trigonal lanthanum yttrium oxide La₅YO₉ [P3m1], +6.75% shear strain between [0001] and [1-100]
functional: DFT (PBE)
remark: doubtful
hole mass (harmonic mean over directions): 4.119 m_e